DFT results

| Crystal | System | Theory | Remark | Binding energy (positive if bound) relative to interstitial F 3.7 Å into the amorphous Al2O3 (Fermi level at the VBM of amorphous InGaZn4O7) [eV] | Binding energy (positive if bound) relative to interstitial F 3.7 Å into the amorphous Al2O3 (Fermi level at mid-gap of amorphous InGaZn4O7) [eV] | Binding energy (positive if bound) relative to interstitial F 3.7 Å into the amorphous Al2O3 (Fermi level at the CBM of amorphous InGaZn4O7) [eV] |
|---|---|---|---|---|---|---|
| O vacancy with added F near the amorphous Al2O3/amorphous InGaZn4O7 interface | 0.7 Å into the a-Al2O3 from interface 1 | r2SCAN | one site in one model; includes a wider rearrangement of the stack; a lower structure may be missing; not checked against measurements | 1.66 | 1.66 | 1.66 |